Computed values

Within transition-state theory on r2SCAN-D4//PBE0-D3(BJ), the gas-phase reaction Ge(NEtMe)4 → Ge(NHMe)(NEtMe)3 + C2H4 (remark: not checked against measurements) is found to have a log10 of the high-pressure rate constant in s⁻¹ (200 °C) of -15.6, a log10 of the high-pressure rate constant in s⁻¹ (300 °C) of -10.4 and a log10 of the high-pressure rate constant in s⁻¹ (400 °C) of -6.8.

Within transition-state theory on CCSD(T)//PBE0-D3(BJ), the gas-phase reaction SiH3(NHEt) → SiH4 + HN=CHMe (remark: not checked against measurements) is found to have a log10 of the high-pressure rate constant in s⁻¹ (200 °C) of -23.1, a log10 of the high-pressure rate constant in s⁻¹ (300 °C) of -16.8 and a log10 of the high-pressure rate constant in s⁻¹ (400 °C) of -12.4.

Within transition-state theory on ωB97M-V//PBE0-D3(BJ), the gas-phase reaction TaCl4(NiPr2) → TaCl4(NHiPr) + propene (remark: not checked against measurements) is found to have a log10 of the high-pressure rate constant in s⁻¹ (200 °C) of -7.3, a log10 of the high-pressure rate constant in s⁻¹ (300 °C) of -3.5 and a log10 of the high-pressure rate constant in s⁻¹ (400 °C) of -0.9.

Within transition-state theory on ωB97M-V//PBE0-D3(BJ), the gas-phase reaction Sn(nBu)Cl3 → SnHCl3 + C4H8 (C4H8: 1-butene) (remark: not checked against measurements) is found to have a log10 of the high-pressure rate constant in s⁻¹ (200 °C) of -18.7, a log10 of the high-pressure rate constant in s⁻¹ (300 °C) of -13.1 and a log10 of the high-pressure rate constant in s⁻¹ (400 °C) of -9.1.

Within transition-state theory on r2SCAN-D4//PBE0-D3(BJ), the gas-phase reaction MoEt6 → MoHEt5 + C2H4 (remark: not checked against measurements) is found to have a log10 of the high-pressure rate constant in s⁻¹ (200 °C) of 3.1, a log10 of the high-pressure rate constant in s⁻¹ (300 °C) of 5.0 and a log10 of the high-pressure rate constant in s⁻¹ (400 °C) of 6.3.

Within transition-state theory on ωB97M-V//PBE0-D3(BJ), the gas-phase reaction GaH2Me → GaH + CH4 (remark: not checked against measurements) is found to have a log10 of the high-pressure rate constant in s⁻¹ (200 °C) of -16.3, a log10 of the high-pressure rate constant in s⁻¹ (300 °C) of -10.9 and a log10 of the high-pressure rate constant in s⁻¹ (400 °C) of -7.2.

the gas-phase reaction PH2(NH2) → PH + NH3 was studied in transition-state theory on CCSD(T)//PBE0-D3(BJ) (remark: not checked against measurements; the products need a change of spin), where its log10 of the high-pressure rate constant in s⁻¹ (200 °C) equals -13.7, its log10 of the high-pressure rate constant in s⁻¹ (300 °C) equals -9.0 and its log10 of the high-pressure rate constant in s⁻¹ (400 °C) equals -5.6.

the gas-phase reaction Se(tBu)2 → SeH(tBu) + Me2C=CH2 was studied in transition-state theory on r2SCAN-D4//PBE0-D3(BJ) (remark: not checked against measurements), where its log10 of the high-pressure rate constant in s⁻¹ (200 °C) equals -5.6, its log10 of the high-pressure rate constant in s⁻¹ (300 °C) equals -2.1 and its log10 of the high-pressure rate constant in s⁻¹ (400 °C) equals 0.4.